Computed values

SCAN gives Be12Nb [I4/mmm, no. 139] a density of states within about 0.4 eV of the Fermi level of 0.189 states/eV per atom.